First-principles data

Formula, Space group, System, Functional, Remark, Result
NbRuB, Pmma, (301) slab, DFT-r2SCAN, -, surface energy 3.07 J/m2
KCdInP2, P3m1, temperature: 300, "Boltzmann equation in PET-MAD, on a structure that the potential relaxed and DFT didn't", -, share of the heat-carrying phonons' scattering that is by four-phonon collisions at 300 K by the Boltzmann equation in a learned potential 15.3 %; free path beyond which half of the heat is carried at 300 K by the Boltzmann equation in a learned potential 26.3 nm; lattice thermal conductivity along a at 300 K by the Boltzmann equation in a learned potential 3.57 W/(m K); lattice thermal conductivity along b at 300 K by the Boltzmann equation in a learned potential 3.57 W/(m K); lattice thermal conductivity along c at 300 K by the Boltzmann equation in a learned potential 1.13 W/(m K)
GaV(BO3)2, R-3, -, DFT-r2SCAN, -, largest atomic moment 1.58 μB; magnetisation 0.27 T; lead of parallel spins over the best other order 1 meV per magnetic atom
La2YMg2, I4/mmm, (105) slab, DFT-PBEsol, -, work function 3.42 eV
Li4Ag3Se, Cmcm, (010) slab, DFT-r2SCAN, -, surface energy 0.60 J/m2
VRu2Rh8Ir, Pmm2, -, DFT-r2SCAN, -, net magnetic moment 0.00 μB/atom
Li2CdSiTe4, I-4, -, "Meep, on r2SCAN with the gap of HSE06", -, wire-grid extinction ratio at 248 nm 41.0 dB; wire-grid transmittance at 248 nm 43 %
LN-type ZnSnO3, -, "temperature: 300, bands: hse06, carriers: electrons, doping: 19", "AMSET (r2SCAN's bands fitted to HSE06's, with spin-orbit coupling)", -, Seebeck coefficient with 10¹⁹ electrons per cm³ at 300 K by AMSET -107 μV/K; peak power factor with electrons at 300 K by AMSET 3.2 μW/(cm K²); peak power factor with electrons at 300 K by AMSET along the best axis 3.3 μW/(cm K²); ratio of the best axis's peak power factor with electrons at 300 K by AMSET to the worst axis's at that doping 1.0; peak figure of merit with electrons at 300 K for an assumed lattice 0.08
CaSnN2, R-3m, "wavelength: 355, thickness: 2000, diameter: 50, bias: 3, gap: HSE06, bands: semilocal, electron mobility: 240, hole mobility: 68, shift: 0.3", "HSE06, with r2SCAN's spin-orbit correction and a shift set by hand", with an input set by hand, calculated band gap in the photodiode 3.15 eV
Zr5IrSb3, P63/mcm, -, DFT-r2SCAN, -, density 8.75 g/cm³; energy above competing phases 37 meV/atom; cohesive energy 5.64 eV/atom; states at Fermi level 0.82 per eV per atom
MnGeO4, Pmn21, -, HSEsol, -, volume 9.0 Å³/atom
Be4B6O12S, I-43m, -, DFT-r2SCAN, -, volume 8.0 Å³/atom
Sr3LaBi3, R3c, "temperature: 600, bands: hse06, carriers: electrons, doping: 19", strained cells' stresses (r2SCAN+rVV10), -, "longitudinal modulus, as AMSET was given it 67 GPa"
Gd2Mo4O15, P-1, -, DFT-r2SCAN, -, density 4.88 g/cm³; energy above competing phases 0 meV/atom; cohesive energy 6.07 eV/atom
HfZrAl5Si, Pmma, -, DFT-r2SCAN, -, bulk modulus 111 GPa
FePtSb6, Pn-3, "(100) slab, no spin", DFT-r2SCAN, -, surface energy 0.89 J/m2
BaI2, Pa-3, -, DFT-HSE06, -, net magnetic moment 0.00 μB/atom
Bi4CoRh3Te4, R3, temperature: 300, r2SCAN+rVV10, -, lattice thermal conductivity in its best direction at 300 K by the Boltzmann equation in r2SCAN 10.25 W/(m K); mean lattice thermal conductivity with one isotope of each element at 300 K by the Boltzmann equation in r2SCAN 9.88 W/(m K); share of the heat-carrying phonons' scattering that is by four-phonon collisions at 300 K by the Boltzmann equation in r2SCAN 2.5 %; free path beyond which half of the heat is carried at 300 K by the Boltzmann equation in r2SCAN 130.1 nm; lattice thermal conductivity along a at 300 K by the Boltzmann equation in r2SCAN 9.57 W/(m K); lattice thermal conductivity along b at 300 K by the Boltzmann equation in r2SCAN 9.57 W/(m K)
Ba8In8O19, Cm, -, DFT-r2SCAN, -, bulk modulus 96 GPa
CaSc2O4, Imma, -, DFT-r2SCAN, -, net magnetic moment 0.00 μB/atom
Ti4GaC3 MAX phase, -, -, DFT-r2SCAN, -, density 5.18 g/cm³; energy above competing phases -3 meV/atom; cohesive energy 6.49 eV/atom; states at Fermi level 0.22 per eV per atom
Cs2Rb3KTa2O8, R3, -, PBE0, -, net magnetic moment 0.00 μB/atom
DyCuAl3, I4mm, -, DFT-r2SCAN, -, formation energy -0.49 eV/atom
LuSc3Mo4C8, P-3m1, -, linear response in PBEsol, -, electron-phonon coupling λ 1.33
Zn2GeSiN4, I-4, "temperature: 300, carriers: electrons, doping: 19", AMSET in r2SCAN with spin-orbit coupling, -, mobility of electrons at 300 K by AMSET 642 cm²/(V s); Seebeck coefficient with 10¹⁹ electrons per cm³ at 300 K by AMSET -129 μV/K; peak power factor with electrons at 300 K by AMSET 5.4 μW/(cm K²)
RbBiS2, R-3m, -, DFT-r2SCAN, -, bulk modulus 42 GPa
RbLaIn4I8, Pnnm, -, r2SCAN+rVV10, -, volume 44.0 Å³/atom
HgCdZn, Fmmm, -, r2SCAN+rVV10, -, bulk modulus 61 GPa
BeB2S4, Pc, -, DFT-HSE06, -, calculated band gap 3.72 eV
Ca6La6ScGa6Al6Hf6SbO48, P1, -, DFT-r2SCAN, -, formation energy -3.27 eV/atom
Hf4Si3AsTe4, P-42m, -, DFT-PBEsol, -, density 8.81 g/cm³; energy above competing phases 8 meV/atom; states at Fermi level 0.22 per eV per atom
Lu2Ti2O7, C2/m, -, DFT-HSE06, -, net magnetic moment 0.00 μB/atom